Relaxed structures from a DFT study of these cases:
- an O vacancy with 2 N in place of 2 O beside it near the interface of orthorhombic Hf0.5Zr0.5O2(100) on amorphous SiO2
- an O vacancy near the interface of orthorhombic Hf0.5Zr0.5O2(100) on amorphous SiO2

They can include metastable forms and reference structures, such as a clean host or a free molecule. Learned potentials proposed many of the starting structures, and made any amorphous part.

A periodic cell (Hf25N2O171Si37Zr25, charge +4), relaxed in r2SCAN:
260
Lattice="11.3069 0 0 0.0483 11.343 0 0 0 25.8547" pbc="T T T"
O 11.177 10.274 0.042
O 2.838 5.994 0.141
O 6.729 1.04 0.158
O 4.936 7.649 0.2
O 7.256 8.822 0.247
O 9.3 1.843 0.293
O 0.313 6.739 0.291
O 4.859 4.069 0.42
O 2.444 10.905 0.37
Zr 2.447 1.823 0.915
Zr 9.108 4.078 0.909
Hf 1.072 4.927 0.875
Hf 3.543 9.253 0.974
Zr 11.281 8.577 1.139
Zr 4.635 5.829 1.222
Hf 5.933 2.74 1.346
Zr 6.83 10.669 1.251
Hf 10.474 0.585 1.429
Hf 8.226 7.368 1.357
O 4.267 1.561 1.792
O 10.912 3.661 1.829
O 6.584 6.161 1.839
O 8.8 10.711 1.756
O 1.846 8.437 1.869
O 7.707 3.297 2.433
O 2.045 3.399 2.427
O 5.332 10.099 2.421
O 0.94 1.071 2.488
O 9.908 7.902 2.525
O 8.898 5.583 2.57
O 4.167 7.926 2.621
O 3.267 5.582 2.663
O 11.043 10.204 2.698
O 6.526 1.006 2.758
O 0.718 6.105 2.938
O 5.311 3.953 3.041
O 7.486 8.649 2.963
O 9.803 1.587 3.15
O 3.018 10.72 3.097
Zr 4.612 0.507 3.602
Zr 0.278 2.831 3.583
Zr 7.055 5.09 3.602
Zr 2.423 7.32 3.554
Zr 9.257 9.669 3.674
Hf 5.638 8.595 3.92
Hf 7.973 1.788 4.015
Hf 3.435 4.058 3.977
Hf 10.306 6.282 3.964
Hf 1.261 10.862 3.975
O 3.477 1.963 4.5
O 10.326 4.208 4.526
O 5.823 6.527 4.454
O 1.248 8.764 4.51
O 8.132 11.087 4.577
O 9.59 8.069 5.033
O 0.508 1.266 5.095
O 7.333 3.53 5.078
O 2.759 5.804 5.116
O 5.068 10.337 5.057
O 1.66 3.554 5.211
O 8.456 5.821 5.193
O 3.944 8.087 5.241
O 6.188 1.279 5.339
O 10.719 10.349 5.309
O 4.694 4.244 5.714
O 0.153 6.482 5.741
O 6.974 8.82 5.673
O 2.421 11.061 5.793
O 9.19 1.977 5.9
Zr 9.128 4.084 6.245
Zr 4.598 6.345 6.208
Zr 2.293 1.803 6.262
Zr 0.104 8.58 6.251
Zr 6.871 10.872 6.27
Hf 8.139 7.419 6.524
Hf 10.409 0.536 6.595
Hf 5.886 2.882 6.605
Hf 1.405 5.132 6.609
Hf 3.653 9.666 6.577
O 6.437 6.241 7.094
O 1.949 8.492 7.124
O 4.146 1.731 7.185
O 10.949 3.952 7.221
O 8.691 10.856 7.266
O 9.883 7.969 7.638
O 7.668 3.436 7.746
O 3.183 5.663 7.691
O 5.393 10.243 7.692
O 0.759 1.17 7.774
O 8.803 5.692 7.818
O 2.061 3.395 7.851
O 4.306 7.988 7.856
O 11.072 10.21 7.922
O 6.524 1.163 7.98
O 7.51 8.54 8.321
O 5.31 3.943 8.409
O 0.778 6.245 8.378
O 3.03 10.802 8.421
Zr 2.545 7.446 8.842
Zr 4.697 0.656 8.887
Zr 0.237 2.965 8.918
Zr 6.957 5.293 8.879
Zr 9.225 9.668 8.876
O 9.77 1.689 9.018
Hf 10.213 6.369 9.14
Hf 3.503 4.097 9.241
Hf 7.739 2.08 9.342
Hf 5.692 8.701 9.261
Hf 1.242 10.876 9.278
O 5.674 6.632 9.71
O 1.287 8.821 9.678
O 3.528 1.998 9.946
O 10.294 4.344 9.864
O 8.282 11.338 10.126
O 2.772 5.845 10.237
O 9.654 8.097 10.2
O 5.135 10.486 10.317
O 1.663 3.579 10.403
O 7.227 3.827 10.409
O 8.403 6.022 10.408
O 0.557 1.342 10.493
O 10.725 10.35 10.51
O 6.105 1.5 10.578
O 3.907 8.227 10.595
O 7.113 9.068 10.859
Hf 9.944 0.84 11.002
O 4.614 4.311 11.092
O 0.034 6.507 11.092
O 2.309 10.966 11.211
Zr 0.187 8.534 11.379
O 8.77 2.337 11.468
Zr 4.446 6.425 11.502
Zr 2.384 1.719 11.576
Zr 9.022 4.395 11.582
Hf 1.342 5.106 11.643
Zr 6.617 11.01 11.557
Hf 8.225 7.637 11.787
Hf 6.006 3.118 12.144
O 6.401 6.499 12.166
O 10.901 3.965 12.41
O 1.804 8.411 12.372
Hf 3.401 9.579 12.358
O 2.724 6.023 12.816
O 9.832 8.664 12.764
O 8.754 11.269 12.765
O 3.701 1.09 12.941
O 6.3 1.263 13.1
N 1.984 3.327 13.122
O 8.867 6.011 13.053
O 5.256 10.435 13.114
N 9.925 11.085 13.133
O 7.496 4.029 13.249
O 4.593 7.774 13.243
O 7.281 8.47 13.43
O 4.726 3.486 13.606
Si 6.13 7.383 13.585
Si 4.977 0.573 13.828
Si 0.451 3.725 13.785
Si 10.065 9.505 14.134
O 0.684 5.332 14.187
Si 7.879 5.333 14.217
O 2.815 9.905 14.242
Si 3.277 3.526 14.309
Si 2.18 6.055 14.399
O 0.266 9.268 14.503
O 11.065 2.596 14.646
O 6.582 6.238 14.663
O 3.109 4.959 15.101
O 2.086 7.464 15.116
Si 1.781 9.065 15.135
O 8.97 9.567 15.264
O 4.925 0.772 15.426
O 2.987 2.398 15.436
O 8.75 5.065 15.532
O 0.281 0.31 15.924
Si 11.049 1.822 16.083
Si 4.196 1.91 16.401
O 9.49 1.71 16.465
O 9.593 7.387 16.499
O 5.125 3.233 16.604
O 1.631 9.561 16.668
Si 9.448 5.803 16.828
Si 9.131 8.92 16.779
O 0.596 2.697 17.13
O 10.846 5.039 17.084
Si 0.453 10.569 17.16
O 7.554 3.126 17.409
O 10.361 9.761 17.403
O 7.72 9.049 17.546
Si 8.758 2.171 17.838
O 3.72 1.42 17.869
Si 6.091 3.611 17.857
Si 11.17 3.788 18.092
O 8.671 5.627 18.202
O 6.144 5.177 18.282
O 0.694 0.088 18.488
O 8.231 0.857 18.592
O 9.849 3.038 18.677
Si 7.035 8.877 19.039
O 5.619 2.698 19.099
Si 7.388 5.813 19.151
O 5.418 8.973 19.223
O 0.794 4.245 19.294
Si 4.284 1.824 19.367
O 7.364 7.376 19.508
O 1.249 6.843 19.638
O 0.593 9.355 19.911
Si 8.454 0.069 19.987
O 7.704 10.011 19.968
Si 0.296 10.926 19.977
O 4.694 0.483 20.142
O 10.05 11.139 20.224
Si 1.202 5.384 20.342
O 3.324 2.655 20.391
O 3.041 8.654 20.434
O 7.554 4.997 20.527
Si 1.498 8.189 20.511
Si 4.635 8.721 20.641
O 2.674 5.11 20.92
O 1.035 0.374 21.12
O 7.978 1.03 21.168
O 5.122 4.356 21.216
Si 3.606 3.908 21.416
O 5.158 7.369 21.367
O 0.195 5.447 21.619
Si 4.692 0.105 21.723
O 5.014 9.869 21.722
Si 6.608 4.585 21.773
O 0.944 7.926 22.02
O 3.285 0.413 22.406
Si 7.242 1.633 22.436
O 7.18 3.234 22.417
Si 1.708 0.616 22.548
O 5.784 0.957 22.553
Si 0.404 6.581 22.762
O 6.506 5.747 22.9
Si 5.461 6.981 22.903
O 3.391 3.663 23.016
O 1.402 2.095 23.145
O 10.359 6.702 23.638
O 4.088 6.646 23.682
O 6.169 8.207 23.727
O 1.228 10.896 23.672
O 8.115 1.309 23.78
O 1.577 6.214 23.811
Si 2.522 2.828 24.089
Si 2.789 6.915 24.622
O 3.333 1.73 24.96
O 2.623 8.446 25.148
Si 10.169 6.406 25.224
Si 5.885 8.669 25.219
Si 1.133 11.092 25.249
Si 7.934 1.854 25.259
O 1.873 3.56 25.453
O 10.669 4.748 25.493
O 7.439 3.36 25.633
O 5.205 10.089 25.628
O 0.601 1.216 25.802
O 8.63 5.865 25.804
O 9.67 7.961 25.819

A periodic cell (Hf25N2O171Si37Zr25, charge +3, net moment 1 μB), relaxed in r2SCAN:
260
Lattice="11.3069 0 0 0.0483 11.343 0 0 0 25.8547" pbc="T T T"
O 11.184 10.253 0.031
O 2.854 5.982 0.146
O 6.725 1.032 0.196
O 4.944 7.633 0.201
O 7.261 8.808 0.238
O 9.3 1.851 0.313
O 0.326 6.737 0.3
O 4.847 4.053 0.433
O 2.442 10.889 0.362
Zr 2.438 1.806 0.921
Zr 9.12 4.078 0.928
Hf 1.083 4.929 0.907
Hf 3.545 9.248 0.996
Zr 4.639 5.818 1.241
Zr 11.289 8.569 1.151
Zr 6.834 10.645 1.269
Hf 10.476 0.571 1.428
Hf 5.916 2.732 1.372
Hf 8.229 7.358 1.363
O 4.257 1.539 1.789
O 10.925 3.648 1.832
O 6.594 6.144 1.843
O 8.806 10.697 1.753
O 1.854 8.414 1.872
O 7.708 3.275 2.446
O 2.047 3.369 2.447
O 5.321 10.059 2.414
O 0.945 1.045 2.474
O 9.913 7.883 2.531
O 8.909 5.565 2.565
O 4.17 7.886 2.623
O 3.252 5.551 2.658
O 11.045 10.189 2.7
O 6.505 0.974 2.774
O 0.726 6.085 2.929
O 7.488 8.644 2.95
O 5.313 3.944 3.045
O 9.806 1.57 3.132
O 3.009 10.685 3.071
Zr 4.596 0.468 3.603
Zr 0.283 2.799 3.597
Zr 7.072 5.063 3.612
Zr 2.429 7.299 3.572
Zr 9.272 9.651 3.688
Hf 5.645 8.56 3.923
Hf 7.972 1.769 4.013
Hf 3.442 4.029 3.986
Hf 10.323 6.257 3.97
Hf 1.254 10.842 3.986
O 3.499 1.936 4.488
O 10.35 4.191 4.518
O 5.832 6.496 4.452
O 1.245 8.748 4.509
O 8.131 11.058 4.567
O 9.599 8.041 5.024
O 0.518 1.24 5.078
O 7.322 3.509 5.078
O 2.773 5.771 5.109
O 5.079 10.303 5.051
O 1.69 3.514 5.234
O 8.479 5.78 5.18
O 3.944 8.053 5.237
O 10.713 10.337 5.337
O 6.21 1.249 5.366
O 6.987 8.781 5.649
O 4.699 4.199 5.725
O 0.186 6.47 5.727
O 9.184 1.955 5.809
O 2.467 11.038 5.756
Zr 9.136 4.035 6.247
Zr 4.611 6.301 6.212
Zr 2.319 1.759 6.271
Zr 0.085 8.578 6.264
Zr 6.886 10.836 6.258
Hf 8.162 7.38 6.509
Hf 5.894 2.84 6.638
Hf 1.405 5.097 6.607
Hf 3.668 9.644 6.578
Hf 10.375 0.57 6.656
O 6.462 6.178 7.076
O 1.945 8.523 7.136
O 4.175 1.677 7.2
O 10.978 3.939 7.175
O 8.66 10.805 7.293
O 9.893 7.921 7.615
O 0.841 1.085 7.672
O 7.658 3.397 7.746
O 3.187 5.621 7.681
O 5.433 10.194 7.697
O 8.831 5.638 7.792
O 4.327 7.941 7.822
O 2.027 3.366 7.932
O 11 10.187 7.967
O 6.559 1.122 8.052
O 7.53 8.467 8.256
O 5.294 3.939 8.417
O 0.808 6.231 8.352
O 3.088 10.747 8.414
O 9.776 1.74 8.519
Zr 6.99 5.205 8.842
Zr 2.554 7.409 8.825
Zr 4.749 0.604 8.929
Zr 0.187 2.882 8.904
Zr 9.122 9.681 8.966
Hf 10.256 6.355 9.088
Hf 5.726 8.662 9.197
Hf 1.219 10.791 9.183
Hf 3.491 4.043 9.261
Hf 7.916 1.975 9.386
O 5.732 6.595 9.655
O 1.297 8.743 9.685
O 10.334 4.333 9.826
O 3.591 1.991 9.885
O 9.751 8.075 10.149
O 8.425 0.038 10.246
O 0.575 1.219 10.216
O 2.772 5.803 10.24
O 8.431 6.002 10.345
O 7.285 3.734 10.449
O 5.239 10.395 10.381
O 3.958 8.178 10.512
O 1.691 3.496 10.649
O 7.372 9.148 10.621
O 10.866 10.317 10.625
O 6.202 1.41 10.684
O 4.674 4.314 11.077
O 0.04 6.463 11.106
O 2.459 10.92 11.092
O 9.106 2.303 11.252
Zr 4.538 6.401 11.415
Zr 0.221 8.506 11.438
Hf 10.204 0.676 11.514
Zr 2.361 1.542 11.472
Zr 9.05 4.383 11.514
Zr 6.748 10.94 11.625
Hf 1.376 5.153 11.748
Hf 8.318 7.652 11.667
O 6.464 6.661 12.095
Hf 5.95 3.119 12.183
Hf 3.498 9.532 12.24
O 1.914 8.338 12.308
O 10.872 4.042 12.482
N 0.521 1.575 12.728
O 9.813 8.566 12.728
O 2.972 6.047 12.779
O 3.728 1.411 12.911
O 8.893 6.039 12.969
O 5.167 10.595 13.069
O 9.453 11.086 13.075
O 6.325 1.351 13.224
O 7.448 4.107 13.209
O 4.633 7.891 13.201
O 7.218 8.791 13.153
Si 6.198 7.596 13.468
Si 0.252 3.045 13.557
O 4.66 3.708 13.665
N 1.735 3.996 13.695
Si 4.924 0.71 13.807
Si 9.889 9.74 13.888
O 1.082 5.335 14.026
O 2.771 10.093 14.034
Si 7.899 5.431 14.139
O 0.19 9.626 14.145
Si 2.45 6.325 14.322
Si 3.357 3.876 14.577
O 6.71 6.5 14.566
O 10.737 2.762 14.864
O 1.956 7.694 14.897
Si 1.645 9.31 14.859
O 8.976 9.561 15.182
O 3.341 5.369 15.258
O 4.764 0.857 15.41
O 2.932 2.647 15.531
O 8.711 5.133 15.484
O 0.21 0.428 15.93
Si 10.878 1.87 16.214
Si 4.132 1.996 16.421
O 1.544 9.658 16.431
O 9.627 7.426 16.463
O 5.086 3.314 16.584
O 9.373 1.629 16.705
Si 9.141 8.958 16.689
Si 9.412 5.856 16.784
O 10.784 5.069 17.1
Si 0.427 10.622 17.088
O 0.469 2.699 17.261
O 7.497 3.264 17.42
O 10.342 9.818 17.355
O 7.729 9.062 17.492
Si 6.025 3.731 17.847
O 3.673 1.498 17.883
Si 8.629 2.284 17.981
O 8.589 5.718 18.135
Si 11.079 3.859 18.158
O 6.056 5.301 18.255
O 0.831 0.003 18.452
O 7.946 1.086 18.795
O 9.735 3.172 18.779
Si 7.041 8.923 18.989
O 5.535 2.831 19.087
Si 7.334 5.89 19.114
O 5.421 9.034 19.197
O 0.754 4.327 19.314
Si 4.247 1.901 19.377
O 7.343 7.437 19.517
O 1.27 6.913 19.669
O 7.74 10.037 19.916
Si 0.293 10.963 19.925
O 10.05 11.308 19.942
Si 8.421 0.123 20.002
O 0.496 9.38 20.021
O 4.716 0.565 20.124
O 3.275 2.689 20.418
Si 1.198 5.45 20.361
O 3.029 8.77 20.42
O 7.501 5.021 20.456
Si 1.497 8.255 20.555
Si 4.634 8.788 20.62
O 2.666 5.149 20.936
O 0.957 0.422 21.115
O 5.098 4.352 21.253
O 8.069 0.874 21.357
O 5.118 7.425 21.354
Si 3.574 3.935 21.45
O 0.187 5.506 21.63
Si 4.684 0.167 21.703
Si 6.606 4.598 21.737
O 5.046 9.937 21.689
O 1.009 7.951 22.077
O 3.249 0.43 22.341
O 7.235 3.245 22.329
Si 1.675 0.639 22.532
O 5.751 1.045 22.541
Si 7.247 1.646 22.47
O 6.519 5.782 22.843
Si 0.426 6.609 22.796
Si 5.452 7.004 22.88
O 3.355 3.684 23.043
O 1.378 2.112 23.142
O 4.095 6.635 23.669
O 10.376 6.725 23.659
O 6.153 8.223 23.717
O 1.226 10.905 23.656
O 8.08 1.35 23.831
O 1.592 6.198 23.829
Si 2.496 2.826 24.109
Si 2.808 6.907 24.634
O 3.304 1.707 24.947
O 2.642 8.44 25.147
Si 10.179 6.403 25.242
Si 5.883 8.662 25.222
Si 1.136 11.08 25.24
Si 7.92 1.866 25.313
O 1.865 3.55 25.479
O 10.679 4.75 25.508
O 5.21 10.083 25.634
O 7.423 3.369 25.672
O 0.593 1.2 25.792
O 8.636 5.859 25.803
O 9.677 7.955 25.833

A periodic cell (Hf25N2O171Si37Zr25, charge +3, net moment 1 μB), relaxed in r2SCAN:
260
Lattice="11.3069 0 0 0.0483 11.343 0 0 0 25.8547" pbc="T T T"
O 11.173 10.275 0.035
O 6.727 1.049 0.146
O 2.846 5.994 0.148
O 4.938 7.648 0.203
O 7.257 8.83 0.243
O 9.301 1.854 0.279
O 0.317 6.75 0.295
O 4.868 4.087 0.399
O 2.438 10.902 0.371
Zr 2.437 1.829 0.924
Zr 9.107 4.092 0.909
Hf 1.076 4.939 0.882
Hf 3.542 9.255 0.974
Zr 11.283 8.589 1.147
Zr 4.639 5.828 1.24
Zr 6.828 10.68 1.249
Hf 5.929 2.755 1.334
Hf 10.471 0.598 1.426
Hf 8.228 7.385 1.365
O 8.8 10.726 1.744
O 4.26 1.585 1.785
O 10.91 3.682 1.83
O 6.587 6.183 1.838
O 1.849 8.443 1.864
O 7.698 3.316 2.418
O 2.04 3.415 2.429
O 5.322 10.109 2.41
O 0.935 1.094 2.488
O 9.907 7.923 2.531
O 8.897 5.602 2.577
O 4.164 7.937 2.627
O 6.51 1.023 2.738
O 3.248 5.6 2.663
O 11.047 10.225 2.69
O 0.712 6.13 2.942
O 5.302 3.997 3.014
O 7.483 8.667 2.958
O 9.799 1.609 3.127
O 3.008 10.747 3.091
Zr 4.607 0.519 3.598
Zr 0.276 2.853 3.59
Zr 7.055 5.113 3.608
Zr 2.421 7.339 3.568
Zr 9.264 9.698 3.683
Hf 5.638 8.609 3.922
Hf 7.966 1.81 3.998
Hf 3.434 4.084 3.987
Hf 10.307 6.307 3.978
Hf 1.251 10.896 3.986
O 3.491 1.988 4.492
O 10.338 4.238 4.529
O 5.823 6.542 4.458
O 1.244 8.798 4.502
O 8.098 11.101 4.534
O 9.585 8.097 5.036
O 5.067 10.351 5.047
O 0.511 1.303 5.107
O 7.32 3.556 5.061
O 2.759 5.827 5.116
O 1.67 3.579 5.216
O 8.461 5.84 5.211
O 3.943 8.103 5.245
O 6.18 1.301 5.325
O 10.707 10.399 5.298
O 4.696 4.259 5.715
O 0.162 6.52 5.74
O 6.966 8.826 5.668
O 9.174 2.006 5.808
O 2.442 11.086 5.782
Zr 9.126 4.095 6.248
Zr 4.592 6.364 6.223
Zr 0.093 8.641 6.237
Zr 2.321 1.82 6.264
Zr 6.871 10.893 6.257
Hf 8.128 7.445 6.538
Hf 10.392 0.626 6.633
Hf 5.888 2.89 6.609
Hf 1.388 5.156 6.62
Hf 3.659 9.687 6.589
O 6.44 6.256 7.108
O 1.944 8.527 7.116
O 4.154 1.756 7.213
O 10.95 3.986 7.223
O 8.693 10.849 7.198
O 9.888 7.998 7.623
O 7.655 3.462 7.725
O 3.175 5.664 7.679
O 5.413 10.248 7.683
O 0.853 1.148 7.769
O 8.812 5.703 7.845
O 2.03 3.402 7.861
O 4.307 7.995 7.858
O 11.074 10.239 7.888
O 6.556 1.167 7.965
O 7.512 8.562 8.332
O 5.314 3.963 8.411
O 0.778 6.288 8.39
O 3.061 10.777 8.434
O 9.783 1.764 8.536
Zr 2.528 7.488 8.835
Zr 4.763 0.623 8.915
Zr 0.202 2.895 8.896
Zr 6.959 5.288 8.883
Zr 9.236 9.736 8.866
Hf 10.195 6.502 9.129
Hf 3.499 4.062 9.209
Hf 7.873 2.044 9.301
Hf 5.701 8.715 9.286
Hf 1.235 10.879 9.251
O 5.671 6.615 9.729
O 1.262 8.826 9.683
O 8.311 0.021 10.039
O 3.569 1.945 9.966
O 10.572 4.486 9.977
O 2.753 5.821 10.185
O 9.588 8.188 10.198
O 5.158 10.491 10.327
O 1.702 3.477 10.413
O 7.288 3.808 10.416
O 8.45 6.021 10.404
O 10.758 10.359 10.442
O 0.483 1.301 10.516
O 6.223 1.495 10.604
O 3.916 8.201 10.581
O 7.045 9.027 10.914
O 9.108 2.391 11.136
O 4.592 4.275 11.062
O 11.257 6.68 11.054
O 2.308 10.947 11.196
Hf 1.112 5.144 11.327
Hf 9.909 0.604 11.351
Zr 2.354 1.683 11.528
Zr 9.057 4.41 11.549
Zr 4.411 6.362 11.469
Zr 0.164 8.648 11.467
Zr 6.732 11.012 11.653
Hf 8.203 7.641 11.834
Hf 6.016 3.116 12.1
O 6.368 6.337 12.158
O 1.864 8.355 12.292
Hf 3.429 9.559 12.275
O 10.974 4.154 12.532
O 8.512 11.152 12.671
O 2.354 5.828 12.783
O 9.75 8.651 12.761
O 3.592 1.115 12.988
O 6.173 1.32 13.117
O 8.858 5.963 13.05
O 5.227 10.445 13.105
O 7.61 3.897 13.209
N 2.033 3.315 13.267
O 4.528 7.555 13.255
N 9.87 11.274 13.294
O 7.18 8.315 13.482
O 4.787 3.585 13.601
Si 6.081 7.174 13.594
Si 4.888 0.571 13.822
Si 0.456 3.803 13.912
Si 10.002 9.705 14.015
Si 7.925 5.215 14.206
O 2.829 9.899 14.159
O 0.254 9.398 14.287
Si 3.405 3.664 14.383
Si 2.074 6.047 14.429
O 11.117 2.53 14.59
O 0.669 5.216 14.664
O 6.576 6.031 14.659
O 1.97 7.509 15.003
Si 1.712 9.115 15.003
O 3.249 5.14 15.055
O 8.989 9.529 15.229
O 4.825 0.761 15.429
O 3.006 2.544 15.481
O 8.821 4.988 15.518
O 0.248 0.302 15.937
Si 11.02 1.808 16.053
O 9.462 1.761 16.439
Si 4.18 1.918 16.418
O 9.596 7.348 16.485
O 5.152 3.211 16.617
O 1.576 9.547 16.56
Si 9.134 8.889 16.719
Si 9.453 5.775 16.826
O 0.568 2.689 17.104
Si 0.428 10.538 17.135
O 10.84 5.044 17.189
O 10.345 9.728 17.401
O 7.555 3.137 17.466
O 7.726 9.009 17.517
Si 8.761 2.165 17.844
O 3.681 1.441 17.88
Si 6.085 3.601 17.891
Si 11.174 3.753 18.12
O 8.61 5.607 18.164
O 6.098 5.166 18.32
O 0.719 0.027 18.476
O 8.242 0.834 18.574
O 9.86 2.994 18.71
Si 7.05 8.858 19.009
O 5.602 2.674 19.118
Si 7.368 5.807 19.151
O 5.43 8.952 19.206
O 0.817 4.178 19.326
Si 4.259 1.814 19.38
O 7.37 7.366 19.515
O 1.239 6.801 19.639
O 0.595 9.317 19.928
O 7.713 9.996 19.942
Si 8.47 0.048 19.969
Si 0.312 10.891 19.967
O 4.657 0.456 20.13
O 10.067 11.12 20.207
O 3.317 2.643 20.419
Si 1.202 5.346 20.355
O 3.054 8.606 20.405
O 7.554 4.99 20.527
Si 1.509 8.148 20.506
Si 4.647 8.693 20.622
O 2.678 5.101 20.937
O 1.049 0.349 21.11
O 7.997 1.006 21.158
O 5.124 4.343 21.224
Si 3.608 3.9 21.438
O 5.174 7.351 21.363
O 0.198 5.418 21.635
Si 4.686 0.081 21.713
O 5.01 9.846 21.704
Si 6.612 4.573 21.774
O 0.976 7.89 22.022
O 3.29 0.39 22.414
Si 7.251 1.613 22.42
O 7.186 3.214 22.399
Si 1.712 0.607 22.544
O 5.792 0.936 22.521
Si 0.417 6.558 22.773
O 6.511 5.733 22.904
Si 5.467 6.971 22.906
O 3.397 3.659 23.036
O 1.41 2.092 23.13
O 10.37 6.706 23.642
O 4.09 6.638 23.676
O 6.171 8.197 23.729
O 1.222 10.897 23.671
O 8.113 1.301 23.773
O 1.585 6.192 23.825
Si 2.517 2.821 24.099
Si 2.797 6.909 24.629
O 3.318 1.719 24.965
O 2.632 8.444 25.138
Si 7.935 1.862 25.25
Si 10.173 6.417 25.231
Si 5.885 8.668 25.221
Si 1.131 11.094 25.249
O 1.866 3.561 25.457
O 10.672 4.76 25.493
O 7.443 3.37 25.616
O 5.205 10.09 25.618
O 0.597 1.218 25.798
O 8.632 5.878 25.808
O 9.674 7.97 25.821
